DFT results

baddeleyite (zirconium dioxide), Ni replacing Zr, charge -2, spin 1, about C1 symmetry, nucleus: Zr with 7 O at 1.97 to 2.33 Å, 3.8 Å from the atom with the most spin
functional: r²SCAN on HSE06 geometries
remark: hardly checked against measurements for such a metal; the isotropic part lacks core polarization; in a test radical the isotropic part was over 25% off the all-electron value
axial hyperfine parameter b of ⁹¹Zr (defined by A∥ = a + 2b): -0.49 MHz

HZO (Pc, No. 7), complex formed by a missing O atom and La replacing Hf, polar orthorhombic phase, Hf and Zr in alternate (001) planes, charge -2, spin 1/2, on the O site with 2 Hf and 1 Zr at a mean 2.11 Å, about C1 symmetry, nucleus: Zr with 7 O at 2.04 to 2.33 Å, 6.19 Å from the atom with the most spin
functional: DD-PBE0 on HSE06 geometries
remark: hardly checked against measurements for such a metal; the orbital term is left out, and may be large; the isotropic part lacks core polarization
axial hyperfine parameter b of ⁹¹Zr (defined by A∥ = a + 2b): -3.30 MHz